compound & symmetry & method & remark & result \\
\hline
CuAu-type CuInS$_{2}$ & - & an optimally tuned hybrid (PBE-based, with a spin-orbit correction) & - & calculated excess of the least direct gap over the band gap, by the optimally tuned hybrid 0.00 eV \\
orthorhombic ordered Sc$_{0.25}$Al$_{0.75}$N & No. 38 & an optimally tuned hybrid (PBE-based) & - & calculated excess of the least direct gap over the band gap, by the optimally tuned hybrid 0.25 eV; tuned share of exact exchange at short range 23.2 %; spread of the Wannier function that it's tuned on 1.52 Å² \\
ErCs$_{3}$O$_{3}$ & C2/m & an optimally tuned hybrid (PBE-based) & 4f levels left out & calculated excess of the least direct gap over the band gap, by the optimally tuned hybrid 0.00 eV; tuned share of exact exchange at short range 23.6 %; spread of the Wannier function that it's tuned on 1.78 Å² \\
orthorhombic Mg$_{2}$HgTe$_{3}$ & No. 44 & an optimally tuned hybrid (PBE-based, with a spin-orbit correction) & - & calculated excess of the least direct gap over the band gap, by the optimally tuned hybrid 0.00 eV \\